La₂H₅ (I4₁/amd) by r2SCAN => volume 12.7 Å^3/atom
Ga2AlTe3 (C2/m) by r²SCAN+rVV10 => volume 30.9 Å^3/atom